compound & space group & system & functional & remark & result \\
\hline
BaAgSbSe3 & P21/m & - & optB88-vdW & doubtful & m$_{h}$* (harmonic average over directions) 0.909 m_e \\
TaTlRa$_{2}$O$_{6}$ & Fm$\bar{3}$m & - & PBEsol & doubtful & m$_{h}$* (harmonic average over directions) 0.741 m_e \\
CsLi2Sb & Pmmn & - & PBEsol & doubtful & m$_{h}$* (harmonic average over directions) 0.357 m_e \\
Hg$_{2}$Zn$_{2}$Cd$_{2}$S$_{3}$Se$_{3}$ & Cm & - & r2SCAN & - & m$_{h}$* (harmonic average over directions) 0.215 m_e; 50th-percentile optical transition energy 5.200 eV; enthalpy of mixing ΔH$_{mix}$ from the Cm end members Cd$_{2}$Hg$_{4}$S$_{3}$Se$_{3}$ and Cd$_{2}$Zn$_{4}$S$_{3}$Se$_{3}$ 13.01 meV atom⁻¹ \\
AlInSe$_{2}$ & C2/c & - & LDA & - & m$_{h}$* (harmonic average over directions) 0.453 m_e \\
Mo$_{3}$W$_{2}$S$_{9}$Se & Cm & 2D sheet, number of layers: 1 & LDA & - & m$_{h}$* (harmonic average over directions) 2.509 m_e \\
strontium orthosilicate & Fddd & - & AM05 & doubtful & m$_{h}$* (harmonic average over directions) 2.157 m_e \\
Sc2InGaO6 & R-3 & - & WC & doubtful & m$_{h}$* (harmonic average over directions) 2.501 m_e \\
SnHf$_{2}$S$_{5}$Se & Cm & - & LDA & - & m$_{h}$* (harmonic average over directions) 0.458 m_e \\
HgMg$_{2}$O$_{3}$ & C2/m & - & r²SCAN+D3(BJ) & - & m$_{h}$* (harmonic average over directions) 0.981 m_e \\
hafnium tetrachloride & P2/c & - & rev-vdW-DF2 & doubtful & m$_{h}$* (harmonic average over directions) 1.612 m_e \\
GaAgP$_{2}$S$_{6}$ & C2 & 2D sheet, 2 monolayers & r2SCAN & doubtful & m$_{h}$* (harmonic average over directions) 0.793 m_e \\
alpha-PbO2-type tin dioxide & - & - & OFR2 & doubtful & m$_{h}$* (harmonic average over directions) 2.242 m_e \\
KFr$_{3}$Cl$_{4}$ & Cmmm & - & PBEsol & doubtful & m$_{h}$* (harmonic average over directions) 1.250 m_e \\
TlLi$_{2}$ICl$_{2}$ & I$\bar{4}$2m & - & HSE06 & - & m$_{h}$* (harmonic average over directions) 1.144 m_e; enthalpy of mixing ΔH$_{mix}$ from the P$\bar{4}$m2 end members Li$_{2}$TlI$_{3}$ and Li$_{2}$TlCl$_{3}$ -3.050 meV atom⁻¹ \\
Pb8Se5STe2 & F222 & - & vdW-DF-cx & doubtful & m$_{h}$* (harmonic average over directions) 0.116 m_e \\